DFT results

* one H2O molecule on free-standing monolayer h-BN with a triangular nine-atom hole (six B and three N) whose 9 rim atoms each carry one H: rev-vdW-DF2 on r2SCAN+rVV10 geometries (remark: r2SCAN+rVV10 missed its lab check on the few such cases measured; the top lies outside the opening, and another way may avoid it; partly strain, at r2SCAN+rVV10's lattice constant) barrier to pass through the sheet from its deepest physisorption well 0.202 eV, maximum energy along the penetration path relative to the in-pore well 0.203 eV